First-principles data

Crystal & Case & Method & Remark & ⁶⁷Zn quadrupolar coupling constant C_Q [MHz] \\
\hline
amorphous In-Zn oxide (In:Zn = 1:1) & Zn atom (bonded to 4 O; 3.40 Å from the defect) at an O vacancy (charge +2; the missing O was bonded to 1 In and 2 Zn; nearest metals Zn at 2.0 Å, In at 2.1 Å, Zn at 2.4 Å, Zn at 3.4 Å and Zn at 3.4 Å) & HSE06 on r2SCAN geometries & such values missed their lab check; a learned potential made the glass; includes a lasting rearrangement of the glass & 23.8 \\